Q: What does DFT (PBEsol) give for ordered PtGe$_{0.25}$Si$_{0.75}$ [Pm] (-0.5% biaxial strain in the (010) plane)?
A: The volume is 15.2 Å³ per atom.

Q: What does DFT (PBEsol) give for Co$_{3}$Pt$_{2}$PdO$_{6}$ [C2/m] (+1.2% biaxial strain in the (001) plane)?
A: The volume is 10.3 Å³ per atom.